Calculated properties

- In2AlN3 in Cm, no. 8: DFT (r2SCAN) bulk modulus B0 158 GPa
- ZrNbO4 in C2/m, no. 12: DFT (r2SCAN) bulk modulus B0 182 GPa
- Sr2PtSi3 in P6/mmm, no. 191: DFT (r2SCAN) bulk modulus B0 73 GPa
- TiGaAl2 in P4/mmm, no. 123: DFT (r2SCAN) bulk modulus B0 115 GPa
- Sc2Fe3Ga in R-3m, no. 166: DFT (r2SCAN) bulk modulus B0 108 GPa
- Ta3AlC4 in Pm-3m, no. 221: DFT (r2SCAN) bulk modulus B0 311 GPa
- AsN9 in P21/c: DFT (r2SCAN) bulk modulus B0 8 GPa
- SrRhBi2 in Immm, no. 71: r²SCAN+rVV10 bulk modulus B0 67 GPa
- Ag2HgGeTeS3 in Cm, no. 8: r²SCAN+rVV10 bulk modulus B0 49 GPa
- RbAgSn in I4/mmm, no. 139: DFT (r2SCAN) bulk modulus B0 22 GPa
- CdNi2O4 in I41/amd, no. 141: r²SCAN+U bulk modulus B0 153 GPa
- ScMg2Ni in I4/mmm, no. 139: DFT (r2SCAN) bulk modulus B0 58 GPa
- Ba2CuGeSi2 in Fmmm, no. 69: DFT (r2SCAN) bulk modulus B0 56 GPa
- ScNiH4 in Cmc21, no. 36: DFT (r2SCAN) bulk modulus B0 117 GPa
- NbPt6Ga in Fm-3m: DFT (r2SCAN) bulk modulus B0 256 GPa
- ZrNbRh6 in P63/mmc, no. 194: DFT (r2SCAN) bulk modulus B0 252 GPa
- Ba4In2O in I41/amd: DFT (r2SCAN) bulk modulus B0 32 GPa
- Y4O4S3 in Amm2: DFT (r2SCAN) bulk modulus B0 102 GPa
- CaLaCr2O6 in Pmn21, no. 31: r²SCAN+U bulk modulus B0 191 GPa
- TiTaN in P4/nmm, no. 129: DFT (r2SCAN) bulk modulus B0 246 GPa
- V6Si5 in Ibam, no. 72: DFT (r2SCAN) bulk modulus B0 179 GPa
- ordered ZnTe0.25Se0.75 in R3m, no. 160: r²SCAN+rVV10 bulk modulus B0 63 GPa
- Mg4VO5 in R-3m: r²SCAN+U bulk modulus B0 170 GPa
- Hf3MoC4 in R-3m, no. 166: DFT (r2SCAN) bulk modulus B0 271 GPa